First-principles data

MgY2Ag (space group Fm-3m, cubic) was studied in HSE06, where its bulk modulus K equals 52 GPa.